First-principles data

formula  symmetry  case  theory  remark  result
Al3Cu2  P-3m1  Cu excess of 0.2 at.%  r2SCAN + transition-state theory with r2SCAN vibrations  this method missed its lab check on diffusion in compounds; a lower path may exist  activation energy for net-transport (non-tracer) diffusion of whole formula units in the basal plane at 300 °C 1.54 eV; log10[Df.u. (cm² s⁻¹)] for net mass transport, not tracer diffusion, at 100 °C, ⊥ c -21.4; log10[Df.u. (cm² s⁻¹)] for net mass transport, not tracer diffusion, at 300 °C, ⊥ c -14.2; log10[Df.u. (cm² s⁻¹)] for net mass transport, not tracer diffusion, at 400 °C, ⊥ c -12.2; frequency factor for net diffusion of entire formula units perpendicular to the c axis (not tracer diffusion) 0.2 cm²/s; ΔV* of the net-transport diffusivity of whole formula units (not tracer), in the basal plane 0.98 atomic volumes
AlCu3  Pmmn  exact stoichiometry, axes chosen so that b > a  r2SCAN + transition-state theory with r2SCAN vibrations  this method missed its lab check on diffusion in compounds; leaves out a mechanism that could be faster; a lower path may exist  local Arrhenius slope −kB ∂ln D/∂(1/T) at 300 °C for net-transport, non-tracer D of whole formula units along a 2.21 eV; base-10 logarithm of the formula-unit diffusion coefficient for net, non-tracer transport parallel to a, in cm²/s, at 100 °C -30.8; base-10 logarithm of the formula-unit diffusion coefficient for net, non-tracer transport parallel to a, in cm²/s, at 300 °C -20.4; base-10 logarithm of the formula-unit diffusion coefficient for net, non-tracer transport parallel to a, in cm²/s, at 400 °C -17.5; pre-exponential factor of the net-transport (non-tracer) diffusion coefficient of whole formula units along the a axis 0.1 cm²/s; ΔV* for diffusion of whole formula units ∥ a (net transport, not tracer) 0.89 atomic volumes
ZrSi  Cmcm  stoichiometric crystal  RPBE + transition-state theory with r2SCAN vibrations  the same calculation in r2SCAN missed its lab check on diffusion in compounds; a lower path may exist  local Arrhenius slope −kB ∂ln D/∂(1/T) at 300 °C for net-transport, non-tracer D of whole formula units along a 5.58 eV; base-10 logarithm of the formula-unit diffusion coefficient for net, non-tracer transport parallel to a, in cm²/s, at 100 °C -74.4; base-10 logarithm of the formula-unit diffusion coefficient for net, non-tracer transport parallel to a, in cm²/s, at 300 °C -48.2; base-10 logarithm of the formula-unit diffusion coefficient for net, non-tracer transport parallel to a, in cm²/s, at 400 °C -40.9
copper dialuminide  I4/mcm  Al excess of 0.2 at.%  RPBE + transition-state theory with r2SCAN vibrations  the same calculation in r2SCAN missed its lab check on diffusion in compounds; a lower path may exist  Ea of the formula-unit net-transport diffusivity (not tracer) at 300 °C, ∥ c 1.08 eV; log10 Dc of whole formula units (Dc in cm²/s, net transport along c, not tracer) at 100 °C -19.3; log10 Dc of whole formula units (Dc in cm²/s, net transport along c, not tracer) at 300 °C -14.2; log10 Dc of whole formula units (Dc in cm²/s, net transport along c, not tracer) at 400 °C -12.8
ScSi  Cmcm  0.2 at.% excess Si  r2SCAN + transition-state theory with r2SCAN vibrations  this method missed its lab check on diffusion in compounds; a lower path may exist  local Arrhenius slope −kB ∂ln D/∂(1/T) at 300 °C for net-transport, non-tracer D of whole formula units along a 2.87 eV; base-10 logarithm of the formula-unit diffusion coefficient for net, non-tracer transport parallel to a, in cm²/s, at 100 °C -42.0; base-10 logarithm of the formula-unit diffusion coefficient for net, non-tracer transport parallel to a, in cm²/s, at 300 °C -28.5; base-10 logarithm of the formula-unit diffusion coefficient for net, non-tracer transport parallel to a, in cm²/s, at 400 °C -24.7; pre-exponential factor of the net-transport (non-tracer) diffusion coefficient of whole formula units along the a axis 0.0006 cm²/s; ΔV* for diffusion of whole formula units ∥ a (net transport, not tracer) 1.24 atomic volumes
Al3Zr  I4/mmm  0.2 at.% excess Al, D023 structure  RPBE + transition-state theory with r2SCAN vibrations  the same calculation in r2SCAN missed its lab check on diffusion in compounds; a lower path may exist  Ea of the formula-unit net-transport diffusivity (not tracer) at 300 °C, ∥ c 4.49 eV; log10 Dc of whole formula units (Dc in cm²/s, net transport along c, not tracer) at 100 °C -60.3; log10 Dc of whole formula units (Dc in cm²/s, net transport along c, not tracer) at 300 °C -39.1; log10 Dc of whole formula units (Dc in cm²/s, net transport along c, not tracer) at 400 °C -33.3
Ta2Si  I4/mcm  0.2 at.% excess Si  PBEsol + transition-state theory with r2SCAN vibrations  the same calculation in r2SCAN missed its lab check on diffusion in compounds; a lower path may exist  activation energy for net-transport (non-tracer) diffusion of whole formula units in the basal plane at 300 °C 5.02 eV; log10[Df.u. (cm² s⁻¹)] for net mass transport, not tracer diffusion, at 100 °C, ⊥ c -72.2; log10[Df.u. (cm² s⁻¹)] for net mass transport, not tracer diffusion, at 300 °C, ⊥ c -48.7; log10[Df.u. (cm² s⁻¹)] for net mass transport, not tracer diffusion, at 400 °C, ⊥ c -42.1
AlZr  Cmcm  stoichiometric composition  RPBE + transition-state theory with r2SCAN vibrations  the same calculation in r2SCAN missed its lab check on diffusion in compounds; a lower path may exist  Ea of the formula-unit net-transport diffusivity (not tracer) at 300 °C, ∥ c 3.70 eV; log10 Dc of whole formula units (Dc in cm²/s, net transport along c, not tracer) at 100 °C -51.0; log10 Dc of whole formula units (Dc in cm²/s, net transport along c, not tracer) at 300 °C -33.6; log10 Dc of whole formula units (Dc in cm²/s, net transport along c, not tracer) at 400 °C -28.7
Mo3Al  Pm-3n  0.2 at.% excess Mo  PBEsol + transition-state theory with r2SCAN vibrations  the same calculation in r2SCAN missed its lab check on diffusion in compounds; a lower path may exist  diffusion activation energy Q at 300 °C for net transport of entire formula units (not tracer diffusion) 5.94 eV; lg(D/(cm²/s)) for net, non-tracer transport of entire formula units, T = 100 °C -81.0; lg(D/(cm²/s)) for net, non-tracer transport of entire formula units, T = 300 °C -53.2; lg(D/(cm²/s)) for net, non-tracer transport of entire formula units, T = 400 °C -45.4
hafnium disilicide  Cmcm  Hf excess of 0.2 at.%  RPBE + transition-state theory with r2SCAN vibrations  the same calculation in r2SCAN missed its lab check on diffusion in compounds; a lower path may exist  local Arrhenius slope −kB ∂ln D/∂(1/T) at 300 °C for net-transport, non-tracer D of whole formula units along a 2.61 eV; base-10 logarithm of the formula-unit diffusion coefficient for net, non-tracer transport parallel to a, in cm²/s, at 100 °C -41.4; base-10 logarithm of the formula-unit diffusion coefficient for net, non-tracer transport parallel to a, in cm²/s, at 300 °C -29.1; base-10 logarithm of the formula-unit diffusion coefficient for net, non-tracer transport parallel to a, in cm²/s, at 400 °C -25.7
pentatungsten trisilicide  I4/mcm  W excess of 0.2 at.%  r2SCAN + transition-state theory with r2SCAN vibrations  this method missed its lab check on diffusion in compounds; leaves out a mechanism that could be faster; a lower path may exist  Ea of the formula-unit net-transport diffusivity (not tracer) at 300 °C, ∥ c 3.69 eV; log10 Dc of whole formula units (Dc in cm²/s, net transport along c, not tracer) at 100 °C -50.2; log10 Dc of whole formula units (Dc in cm²/s, net transport along c, not tracer) at 300 °C -32.8; log10 Dc of whole formula units (Dc in cm²/s, net transport along c, not tracer) at 400 °C -28.0; frequency factor D0 for net mass transport of complete formula units along [001], not tracer diffusion 0.4 cm²/s; c-axis activation volume for net diffusive transport of whole formula units (not tracer diffusion) 0.62 atomic volumes
Ru2Si  Pnma  stoichiometric crystal  PBEsol + transition-state theory with r2SCAN vibrations  the same calculation in r2SCAN missed its lab check on diffusion in compounds; a lower path may exist  local Arrhenius slope −kB ∂ln D/∂(1/T) at 300 °C for net-transport, non-tracer D of whole formula units along a 4.10 eV; base-10 logarithm of the formula-unit diffusion coefficient for net, non-tracer transport parallel to a, in cm²/s, at 100 °C -54.4; base-10 logarithm of the formula-unit diffusion coefficient for net, non-tracer transport parallel to a, in cm²/s, at 300 °C -35.0; base-10 logarithm of the formula-unit diffusion coefficient for net, non-tracer transport parallel to a, in cm²/s, at 400 °C -29.7
AlCu  C2/m  Al excess of 0.2 at.%, monoclinic cell setting with β = 125°  RPBE + transition-state theory with r2SCAN vibrations  the same calculation in r2SCAN missed its lab check on diffusion in compounds; leaves out a mechanism that could be faster; a lower path may exist  local Arrhenius slope −kB ∂ln D/∂(1/T) at 300 °C for net-transport, non-tracer D of whole formula units along a 1.56 eV; base-10 logarithm of the formula-unit diffusion coefficient for net, non-tracer transport parallel to a, in cm²/s, at 100 °C -20.9; base-10 logarithm of the formula-unit diffusion coefficient for net, non-tracer transport parallel to a, in cm²/s, at 300 °C -14.9; base-10 logarithm of the formula-unit diffusion coefficient for net, non-tracer transport parallel to a, in cm²/s, at 400 °C -12.8
Al3Sc  Pm-3m  stoichiometric crystal  RPBE + transition-state theory with r2SCAN vibrations  the same calculation in r2SCAN missed its lab check on diffusion in compounds; a lower path may exist  diffusion activation energy Q at 300 °C for net transport of entire formula units (not tracer diffusion) 3.58 eV; lg(D/(cm²/s)) for net, non-tracer transport of entire formula units, T = 100 °C -47.0; lg(D/(cm²/s)) for net, non-tracer transport of entire formula units, T = 300 °C -30.1; lg(D/(cm²/s)) for net, non-tracer transport of entire formula units, T = 400 °C -25.5
Al5W  P6_322  W excess of 0.2 at.%  RPBE + transition-state theory with r2SCAN vibrations  the same calculation in r2SCAN missed its lab check on diffusion in compounds; a lower path may exist  Ea of the formula-unit net-transport diffusivity (not tracer) at 300 °C, ∥ c 2.90 eV; log10 Dc of whole formula units (Dc in cm²/s, net transport along c, not tracer) at 100 °C -42.0; log10 Dc of whole formula units (Dc in cm²/s, net transport along c, not tracer) at 300 °C -28.3; log10 Dc of whole formula units (Dc in cm²/s, net transport along c, not tracer) at 400 °C -24.5
Al5Mo  R-3c  stoichiometric composition  r2SCAN + transition-state theory with r2SCAN vibrations  this method missed its lab check on diffusion in compounds; a lower path may exist  Ea of the formula-unit net-transport diffusivity (not tracer) at 300 °C, ∥ c 5.48 eV; log10 Dc of whole formula units (Dc in cm²/s, net transport along c, not tracer) at 100 °C -71.3; log10 Dc of whole formula units (Dc in cm²/s, net transport along c, not tracer) at 300 °C -45.5; log10 Dc of whole formula units (Dc in cm²/s, net transport along c, not tracer) at 400 °C -38.4; frequency factor D0 for net mass transport of complete formula units along [001], not tracer diffusion 500 cm²/s; c-axis activation volume for net diffusive transport of whole formula units (not tracer diffusion) 0.44 atomic volumes
titanium disilicide  Fddd  0.2 at.% excess Ti, axis setting a < b < c  PBEsol + transition-state theory with r2SCAN vibrations  the same calculation in r2SCAN missed its lab check on diffusion in compounds; leaves out a mechanism that could be faster; a lower path may exist  local Arrhenius slope −kB ∂ln D/∂(1/T) at 300 °C for net-transport, non-tracer D of whole formula units along b 3.47 eV; log10 Db of whole formula units (Db in cm²/s, net transport along b, not tracer) at 100 °C -47.5; log10 Db of whole formula units (Db in cm²/s, net transport along b, not tracer) at 300 °C -31.2; log10 Db of whole formula units (Db in cm²/s, net transport along b, not tracer) at 400 °C -26.6
Al4Ca  I4/mmm  Ca excess of 0.2 at.%  PBEsol + transition-state theory with r2SCAN vibrations  the same calculation in r2SCAN missed its lab check on diffusion in compounds; a lower path may exist  activation energy for net-transport (non-tracer) diffusion of whole formula units in the basal plane at 300 °C 1.35 eV; log10[Df.u. (cm² s⁻¹)] for net mass transport, not tracer diffusion, at 100 °C, ⊥ c -22.1; log10[Df.u. (cm² s⁻¹)] for net mass transport, not tracer diffusion, at 300 °C, ⊥ c -15.6; log10[Df.u. (cm² s⁻¹)] for net mass transport, not tracer diffusion, at 400 °C, ⊥ c -13.8
Al8Mo3  C2/m  0.2 at.% excess Mo, cell with β = 101°  r2SCAN + transition-state theory with r2SCAN vibrations  this method missed its lab check on diffusion in compounds; a lower path may exist  local Arrhenius slope −kB ∂ln D/∂(1/T) at 300 °C for net-transport, non-tracer D of whole formula units along b 2.22 eV; log10 Db of whole formula units (Db in cm²/s, net transport along b, not tracer) at 100 °C -35.0; log10 Db of whole formula units (Db in cm²/s, net transport along b, not tracer) at 300 °C -24.2; log10 Db of whole formula units (Db in cm²/s, net transport along b, not tracer) at 400 °C -21.3; Arrhenius prefactor for net mass transport of formula units along [010], non-tracer diffusivity 2e-05 cm²/s; ΔV* of the net-transport diffusivity of whole formula units (not tracer), along b 0.62 atomic volumes
dinickel silicide  Pnma  Ni excess of 0.2 at.%  PBEsol + transition-state theory with r2SCAN vibrations  the same calculation in r2SCAN missed its lab check on diffusion in compounds; a lower path may exist  local Arrhenius slope −kB ∂ln D/∂(1/T) at 300 °C for net-transport, non-tracer D of whole formula units along a 2.64 eV; base-10 logarithm of the formula-unit diffusion coefficient for net, non-tracer transport parallel to a, in cm²/s, at 100 °C -37.8; base-10 logarithm of the formula-unit diffusion coefficient for net, non-tracer transport parallel to a, in cm²/s, at 300 °C -25.4; base-10 logarithm of the formula-unit diffusion coefficient for net, non-tracer transport parallel to a, in cm²/s, at 400 °C -22.0
AlRe2  I4/mmm  stoichiometric composition  r2SCAN + transition-state theory with r2SCAN vibrations  this method missed its lab check on diffusion in compounds; a lower path may exist  Ea of the formula-unit net-transport diffusivity (not tracer) at 300 °C, ∥ c 7.50 eV; log10 Dc of whole formula units (Dc in cm²/s, net transport along c, not tracer) at 100 °C -98.6; log10 Dc of whole formula units (Dc in cm²/s, net transport along c, not tracer) at 300 °C -63.3; log10 Dc of whole formula units (Dc in cm²/s, net transport along c, not tracer) at 400 °C -53.5; frequency factor D0 for net mass transport of complete formula units along [001], not tracer diffusion 500 cm²/s; c-axis activation volume for net diffusive transport of whole formula units (not tracer diffusion) 0.89 atomic volumes
Al3Ru2  I4/mmm  Ru excess of 0.2 at.%  r2SCAN + transition-state theory with r2SCAN vibrations  this method missed its lab check on diffusion in compounds; a lower path may exist; uses lower magnetic states in which it wasn't relaxed  Ea of the formula-unit net-transport diffusivity (not tracer) at 300 °C, ∥ c 3.76 eV; log10 Dc of whole formula units (Dc in cm²/s, net transport along c, not tracer) at 100 °C -52.3; log10 Dc of whole formula units (Dc in cm²/s, net transport along c, not tracer) at 300 °C -34.5; log10 Dc of whole formula units (Dc in cm²/s, net transport along c, not tracer) at 400 °C -29.6; frequency factor D0 for net mass transport of complete formula units along [001], not tracer diffusion 0.03 cm²/s; c-axis activation volume for net diffusive transport of whole formula units (not tracer diffusion) 0.99 atomic volumes
Al3Li  Pm-3m  0.2 at.% excess Li  PBEsol + transition-state theory with r2SCAN vibrations  the same calculation in r2SCAN missed its lab check on diffusion in compounds; a lower path may exist  diffusion activation energy Q at 300 °C for net transport of entire formula units (not tracer diffusion) 1.76 eV; lg(D/(cm²/s)) for net, non-tracer transport of entire formula units, T = 100 °C -23.9; lg(D/(cm²/s)) for net, non-tracer transport of entire formula units, T = 300 °C -16.0; lg(D/(cm²/s)) for net, non-tracer transport of entire formula units, T = 400 °C -13.7
tantalum trialuminide  I4/mmm  stoichiometric composition, Strukturbericht D0_22  r2SCAN + transition-state theory with r2SCAN vibrations  this method missed its lab check on diffusion in compounds; a lower path may exist  Ea of the formula-unit net-transport diffusivity (not tracer) at 300 °C, ∥ c 4.67 eV; log10 Dc of whole formula units (Dc in cm²/s, net transport along c, not tracer) at 100 °C -62.5; log10 Dc of whole formula units (Dc in cm²/s, net transport along c, not tracer) at 300 °C -40.4; log10 Dc of whole formula units (Dc in cm²/s, net transport along c, not tracer) at 400 °C -34.3; frequency factor D0 for net mass transport of complete formula units along [001], not tracer diffusion 5 cm²/s; c-axis activation volume for net diffusive transport of whole formula units (not tracer diffusion) 1.62 atomic volumes
dihafnium silicide  I4/mcm  Hf excess of 0.2 at.%  RPBE + transition-state theory with r2SCAN vibrations  the same calculation in r2SCAN missed its lab check on diffusion in compounds; a lower path may exist  Ea of the formula-unit net-transport diffusivity (not tracer) at 300 °C, ∥ c 2.31 eV; log10 Dc of whole formula units (Dc in cm²/s, net transport along c, not tracer) at 100 °C -34.4; log10 Dc of whole formula units (Dc in cm²/s, net transport along c, not tracer) at 300 °C -23.5; log10 Dc of whole formula units (Dc in cm²/s, net transport along c, not tracer) at 400 °C -20.5
Al2Ti  Cmmm  0.2 at.% off stoichiometry on the Ti-rich side, lattice constants a < b  r2SCAN + transition-state theory with r2SCAN vibrations  this method missed its lab check on diffusion in compounds; uses lower magnetic states in which it wasn't relaxed; a lower path may exist  Ea of the formula-unit net-transport diffusivity (not tracer) at 300 °C, ∥ c 2.65 eV; log10 Dc of whole formula units (Dc in cm²/s, net transport along c, not tracer) at 100 °C -39.5; log10 Dc of whole formula units (Dc in cm²/s, net transport along c, not tracer) at 300 °C -27.0; log10 Dc of whole formula units (Dc in cm²/s, net transport along c, not tracer) at 400 °C -23.5; frequency factor D0 for net mass transport of complete formula units along [001], not tracer diffusion 0.0002 cm²/s; c-axis activation volume for net diffusive transport of whole formula units (not tracer diffusion) 0.87 atomic volumes
nickel monosilicide  Pnma  Si excess of 0.2 at.%  PBEsol + transition-state theory with r2SCAN vibrations  the same calculation in r2SCAN missed its lab check on diffusion in compounds; a lower path may exist  local Arrhenius slope −kB ∂ln D/∂(1/T) at 300 °C for net-transport, non-tracer D of whole formula units along b 2.07 eV; log10 Db of whole formula units (Db in cm²/s, net transport along b, not tracer) at 100 °C -32.6; log10 Db of whole formula units (Db in cm²/s, net transport along b, not tracer) at 300 °C -22.5; log10 Db of whole formula units (Db in cm²/s, net transport along b, not tracer) at 400 °C -19.9
Al3Ni  Pnma  Al excess of 0.2 at.%  PBEsol + transition-state theory with r2SCAN vibrations  the same calculation in r2SCAN missed its lab check on diffusion in compounds; leaves out a mechanism that could be faster; a lower path may exist  local Arrhenius slope −kB ∂ln D/∂(1/T) at 300 °C for net-transport, non-tracer D of whole formula units along b 2.27 eV; log10 Db of whole formula units (Db in cm²/s, net transport along b, not tracer) at 100 °C -32.7; log10 Db of whole formula units (Db in cm²/s, net transport along b, not tracer) at 300 °C -22.0; log10 Db of whole formula units (Db in cm²/s, net transport along b, not tracer) at 400 °C -19.0
rhodium silicide  Pnma  stoichiometric composition  RPBE + transition-state theory with r2SCAN vibrations  the same calculation in r2SCAN missed its lab check on diffusion in compounds; a lower path may exist  local Arrhenius slope −kB ∂ln D/∂(1/T) at 300 °C for net-transport, non-tracer D of whole formula units along a 4.35 eV; base-10 logarithm of the formula-unit diffusion coefficient for net, non-tracer transport parallel to a, in cm²/s, at 100 °C -58.1; base-10 logarithm of the formula-unit diffusion coefficient for net, non-tracer transport parallel to a, in cm²/s, at 300 °C -37.7; base-10 logarithm of the formula-unit diffusion coefficient for net, non-tracer transport parallel to a, in cm²/s, at 400 °C -32.0
OsAl  Pm-3m  0.2 at.% excess Os  r2SCAN + transition-state theory with r2SCAN vibrations  this method missed its lab check on diffusion in compounds; a lower path may exist; uses lower magnetic states in which it wasn't relaxed  diffusion activation energy Q at 300 °C for net transport of entire formula units (not tracer diffusion) 4.47 eV; lg(D/(cm²/s)) for net, non-tracer transport of entire formula units, T = 100 °C -65.2; lg(D/(cm²/s)) for net, non-tracer transport of entire formula units, T = 300 °C -42.6; lg(D/(cm²/s)) for net, non-tracer transport of entire formula units, T = 400 °C -37.0; Arrhenius prefactor of the formula-unit diffusivity for net mass transport, non-tracer 0.0005 cm²/s; activation volume describing the pressure dependence of the net-transport, non-tracer diffusivity of entire formula units 0.96 atomic volumes
PdAl  P213  stoichiometric crystal  RPBE + transition-state theory with r2SCAN vibrations  the same calculation in r2SCAN missed its lab check on diffusion in compounds  diffusion activation energy Q at 300 °C for net transport of entire formula units (not tracer diffusion) 3.23 eV; lg(D/(cm²/s)) for net, non-tracer transport of entire formula units, T = 100 °C -43.4; lg(D/(cm²/s)) for net, non-tracer transport of entire formula units, T = 300 °C -28.2; lg(D/(cm²/s)) for net, non-tracer transport of entire formula units, T = 400 °C -24.0
Rh2Si  Pnma  0.2 at.% excess Rh  PBEsol + transition-state theory with r2SCAN vibrations  the same calculation in r2SCAN missed its lab check on diffusion in compounds; a lower path may exist  local Arrhenius slope −kB ∂ln D/∂(1/T) at 300 °C for net-transport, non-tracer D of whole formula units along a 3.65 eV; base-10 logarithm of the formula-unit diffusion coefficient for net, non-tracer transport parallel to a, in cm²/s, at 100 °C -50.0; base-10 logarithm of the formula-unit diffusion coefficient for net, non-tracer transport parallel to a, in cm²/s, at 300 °C -32.7; base-10 logarithm of the formula-unit diffusion coefficient for net, non-tracer transport parallel to a, in cm²/s, at 400 °C -28.0